Computed values

| compound | symmetry | functional | remark | enthalpy of mixing ΔH_mix from the Cm end members Ca₂AuZn₃ and Sr₂AuZn₃ [meV/atom] |
|---|---|---|---|---|
| monoclinic Zn₃AuCaSr | Cm | DFT (PBEsol) | doubtful: the cell and its end members may not have kept one structure | 5.676 |
| monoclinic Zn₆Au₂Ca₃Sr | Pm | PET-OMat-S (machine-learned potential) | doubtful: the cells may differ in a second way, such as a distortion that only some of them made, so their differences needn't come from the stated change | 6.252 |